Computed values

| Crystal | Symmetry | System | Functional | Remark | Result |
|---|---|---|---|---|---|
| rutile vanadium dioxide(100) surface | P4<sub>2</sub>/mnm | 11.4 Å slab | DFT (PBEsol) | - | density of states within about 0.2 eV of the Fermi energy 0.471 states/eV per atom; spin polarization near E<sub>F</sub> 80.67 %; highest spin moment of any atom 1.264 μB |
| Pt6STe5 | Cm | (010) surface, 17.5 Å film | DFT (PBEsol) | - | density of states within about 0.2 eV of the Fermi energy 0.439 states/eV per atom |
| MnP-type nickel monosilicide(001) surface | - | 8.4 Å slab | DFT-LDA | - | density of states within about 0.2 eV of the Fermi energy 0.480 states/eV per atom |
| TaRe<sub>2</sub> | I4/mmm | - | DFT (PBEsol) | - | density of states within about 0.2 eV of the Fermi energy 0.670 states/eV per atom; average electron speed at the Fermi level 6.389 10⁵ m/s |
| MnP-type IrSi | Pnma | (001) surface, 9.4 Å film | r2SCAN meta-GGA | - | density of states within about 0.2 eV of the Fermi energy 0.490 states/eV per atom |
| CaFeCoP<sub>2</sub>(100) surface | I-4m2 | 5.7 Å slab | PBE+D2 | doubtful | density of states within about 0.2 eV of the Fermi energy 0.948 states/eV per atom |
| Co2AgCu | Cm | - | r2SCAN meta-GGA | - | density of states within about 0.2 eV of the Fermi energy 0.637 states/eV per atom; average electron speed at the Fermi level 3.649 10⁵ m/s; spin polarization near E<sub>F</sub> -57.90 %; highest spin moment of any atom 1.940 μB |
| ordered Zr<sub>0.5</sub>Ti<sub>0.5</sub>Si<sub>2</sub>(110) surface | F222 | 4.3 Å slab | DFT (PBEsol) | - | density of states within about 0.2 eV of the Fermi energy 0.449 states/eV per atom |